| Formula | Symmetry | System | Method | Remark | Calculated band gap [eV] |
|---|---|---|---|---|---|
| monoclinic Ag5NiIr | Cm | - | HISS | - | 0.00 |
| KTlCdSiS4 | I222 | - | hybrid DFT (HSE06) | - | 3.82 |
| monoclinic MoWSSe3 | Pm | 2D form, thickness 1 layer | HSE06@PBE | - | 1.97 |
| Li2RuSnO6 | Pnn2 | (100) surface, 7.4 Å film | hybrid DFT (HSE06) | - | 0.00 |
| hexagonal HNiOCl | P63mc | - | DFT-LDA | - | 0.63 |
| orthorhombic TiInF5 | Imm2 | (0 1 0) face, 8.9 Å thick film | HSE12 | - | 2.97 |
| PtTeSe4 | C2/m | sheet, 1 layer | HSE06+D3(BJ) | - | 1.14 |
| tetragonal Fe9Se4S4 | I4/mmm | - | DFT (PBEsol) | doubtful | 0.00 |
| monoclinic B5As3Sb2 | C2 | (1 0 0) face, 7.8 Å thick film | DFT (PBEsol) | - | 0.27 |
| monoclinic InYI6 | C2 | - | rVV10 | - | 1.16 |
| tetragonal NiMoSrP2 | I-4m2 | - | DFT (r2SCAN) | - | 0.00 |
| SrMg2Ag | - | (001) film, about 13 Å thick | DFT (PBEsol) | - | 0.00 |